DFT results

RuAsS [P21] / r²SCAN / mean electron effective mass: 1.84 electron masses
Sr3AsClBr2 [P4/mmm], under biaxial strain of +1% in the (001) plane / LDA / calculated band gap: 1.43 eV
AlCo2Nb [Fm-3m], at the lattice parameters of NbIr2Al / PBEsol+DMFT / largest lasting moment of a d shell in the paramagnet: 0.797 μB / largest instantaneous moment of a d shell: 1.737 μB / mass enhancement of the quasiparticles: 2.766
VMo3Se4Te4 [Pm], under uniaxial strain of -4.5% in the [010] direction / r2SCAN+rVV10 / density of states within about 0.4 eV of the Fermi level: 0.372 states/eV per atom / energy relative to the unstrained cell: 19.58 meV/atom / uniaxial stress, positive in tension: -5.938 GPa